First-principles data

formula; space group; case; theory; remark; result; measured
SnCdSe2; P4/mmm; -; r2SCAN; -; near-Fermi-level density of states (DOS, window half-width ≈ 0.4 eV) 0.155 states/eV per atom; -
ordered Ba0.5Sr0.5O; P4/mmm; -; HSE06@PBE; -; calculated band gap 3.82 eV; -
corundum-type In2O3(0001); -; 7.2 Å thick; PBEsol+D3; -; ionisation energy 7.15 eV; In2O3 (Ia-3): ionisation energy 8.15 eV
TiNbN2; P-6m2; (11-20) surface, 4.4 Å film; PBE; -; work function φ 3.39 eV; -
CuSnO2; P4mm; ultrathin sheet, 3-layer stack; PBE+D3(BJ); -; "average nearest-neighbour interatomic distance 2.021 Å; thickness between the outermost atoms 10.22 Å; mean interlayer distance 4.340 Å"; -
Sb2Se3; -; sheet; PBE; -; ionisation energy 5.21 eV; -
MoTaTe4; P-6m2; -; r²SCAN+rVV10; doubtful: the average over energy may be far from the value at the Fermi level itself, and can even change the other way; near-Fermi-level density of states (DOS, window half-width ≈ 0.4 eV) 0.405 states/eV per atom; -
MoGe2; -; (001)-oriented slab, ~12 Å thick, outermost Ge replaced by Si; PBE; -; near-Fermi-level density of states (DOS, window half-width ≈ 0.2 eV) 0.529 states/eV per atom; -
Hf4Ni4AlSn; P4/m; -; PBE; -; near-Fermi-level density of states (DOS, window half-width ≈ 0.4 eV) 0.555 states/eV per atom; -
SrCaSbI; P4/mmm; (110) surface, 16.5 Å film; HSE06+D4; -; calculated Eg (direct) 0.761 eV; -
PtNiSi(110); F-43m; 7.8 Å thick; PBEsol; -; γ_surf 1.78 J m-2; -
ordered Sc0.5Al0.5N(110); P4/mmm; 6.4 Å thick; HSE06; -; calculated Eg (direct) 2.283 eV; -